Task: estimate the r2SCAN meta-GGA result for the ordered In0.75Al0.25P(110) surface [P-43m, no. 215] (InAlP2-terminated, with P beneath and, on the other side, P-terminated, with 2 In beneath).
Answer: averaged surface energy E_surf 0.78 J/m2, E_CBM − E_SS (lowest unoccupied surface state) 0.14 eV and directionally averaged mean tensile surface stress f 0.5 N/m

Task: estimate the r2SCAN meta-GGA result for the Pd4La2P3(001) surface [I-4m2, no. 119] (terminated by 2 Pd, with P beneath and, on the other side, P-terminated, with La beneath).
Answer: averaged surface energy E_surf 1.28 J/m2 and directionally averaged mean tensile surface stress f 0.0 N/m

Task: estimate the r2SCAN meta-GGA result for the Al7YN8(001) surface [Cm, no. 8] (YAlN2-terminated, with Al2N2 beneath and, on the other side, Al2N-terminated, with N beneath).
Answer: averaged surface energy E_surf 1.62 J/m2, filled surface-state position with respect to the VB maximum 0.61 eV, E_CBM − E_SS (lowest unoccupied surface state) 1.57 eV and directionally averaged mean tensile surface stress f 0.5 N/m

Task: estimate the r2SCAN+rVV10 result for the ordered Cd0.875Zn0.125Te(210) surface [F-43m, no. 216] (terminated by a half-occupied layer of Cd, with Te beneath).
Answer: averaged surface energy E_surf 0.57 J/m2, filled surface-state position with respect to the VB maximum 0.71 eV and directionally averaged mean tensile surface stress f 0.2 N/m